Calculations on the reaction O-H* + MoO2(acac)2 → O-MoO2(acac)* + Hacac (MoO2(acac)2 = bis(acetylacetonato)dioxomolybdenum) at a full inhibitor layer of acetylacetone (enol) (bound by Hacac + OH* → C5H7O2* + H2O; 3.6 per nm²) on a-Al2O3 (7.2 OH/nm²) (1.11 nm² cell) with r2SCAN+rVV10 (remark: one patch of a glass that a learned potential made; the slab has a lower form) yield a reacting H-O distance at the transition state (shorter of two) of 0.98 Å, a reacting H-O distance at the transition state (longer of two) of 1.74 Å, a reacting Mo-O distance at the transition state (shortest of 3) of 2.17 Å and a reacting Mo-O distance at the transition state (longest of 3) of 2.86 Å.

Calculations on the reaction O-H* + Cu(dmap)2 → O-Cu(dmap)* + Hdmap (Cu(dmap)2 = bis(1-dimethylamino-2-propoxo)copper) at a full inhibitor layer of (dimethylamino)trimethylsilane (bound by SiMe3(NMe2) + H* → SiC3H9* + C2H7N; 2.8 per nm²), less one molecule per cell, on amorphous SiO2 with 4.1 OH per nm² (1.45 nm² cell) with r2SCAN+rVV10 (remark: an unconfirmed saddle; one patch of a glass that a learned potential made; the slab has a lower form) yield a reacting H-O distance at the transition state (shortest of 4) of 1.00 Å, a reacting H-O distance at the transition state (longest of 4) of 1.73 Å, a reacting Cu-O distance at the transition state (shorter of two) of 2.07 Å, a reacting Cu-O distance at the transition state (longer of two) of 2.10 Å and a reacting Cu-N distance at the transition state of 2.09 Å.